Computed values

We ran MACE-MPA-0 (machine-learned potential) on Nb3CrC3 (R3m) and found that its modulus of rigidity (Hill average) is 130.8 GPa, its Hill-averaged Young's modulus is 343.0 GPa, its C11 is 488.6 GPa, its C12 is 194.8 GPa, its C13 is 228.7 GPa and its C33 is 435.9 GPa.
When Mg2Hg2SSe3 (R3m) (under uniaxial strain of -1.5% in the [1-100] direction) is calculated with PET-OMAD-S (machine-learned potential), the mean atomic volume is 26.4 Å^3/atom.